DFT results

Crystal  Space group  System  Method  Remark  Result  experiment
Lu2Si4TaNbO16  P-4m2  -  HSE06@PBE  -  calculated band gap 4.81 eV  -
wurtzite SiC  -  (11-20) surface, 6.2-Å-thick slab passivated with hydrogen  DFT-PBEsol  doubtful: it includes the strain energy of another functional's geometry  surface energy γ relative to the bulk crystal and gas-phase H₂ -0.004 J/m^2  -
monoclinic Hf₂TiS₆  C2/m  atomically thin sheet, 2 layers thick  PBE+D3(BJ)  -  cleavage energy 0.45 J/m^2  -
α-Sr  -  (001) surface, 18.0 Å thick film  DFT-HSE06  -  calculated band gap 0.00 eV  bulk Sr (fcc, Fm-3m): band gap 0 eV (a metal, no gap)
alpha-PbO2-type SnO₂  Pbcn  (001) surface, 5.3 Å thick film  DFT-PBE  -  E_vac − E_VBM 7.16 eV  SnO2 (P42/mnm): ionisation energy 8.6 eV
tetragonal GaSb  I-4m2  (100) surface, 10.9 Å thick film  DFT (LDA)  -  mean density of states in a window of roughly ±0.2 eV centred on EF 0.435 states/eV per atom  -
trigonal ordered Hg₀.₁₂₅Zn₀.₈₇₅S₀.₇₅Te₀.₂₅  P3m1  neutral S vacancy (site 3 of 6), supercell of 48 atoms  DFT-PBEsol  -  average outward breathing displacement of the defect's nearest neighbours -0.415 Å; largest atomic shift in the host crystal 0.608 Å  -
orthorhombic ScIn₂N₃  Cmc2₁  (100) surface, 10.7 Å thick film  PET-OMat-S+D3(BJ) (machine-learned potential)  -  E_surf 1.67 J/m^2  -